At the r²SCAN ΔSCF on r²SCAN+rVV10 geometries level, a C atom (bonded to N and 3 C; one of 2 alike) of intact adsorbed SiH2(NHtBu)2 on dried amorphous SiO2 surface with strained, exposed Si and a free OH density of 1.4 nm⁻² (coverage 0.69 × 10¹⁴ cm⁻²) (remark: not checked against measurements; one small patch, and a learned potential made the glass; the surface is metastable, as it has a lower form) shows a core-level C 1s binding-energy shift (relative to C bonded to N and 3 C in gaseous SiH2(NHtBu)2) of 1.02 eV, an initial-state part of the C 1s shift (relative to C bonded to N and 3 C in gaseous SiH2(NHtBu)2) of 1.61 eV and a final-state (screening) part of the C 1s shift (relative to C bonded to N and 3 C in gaseous SiH2(NHtBu)2) of -0.59 eV.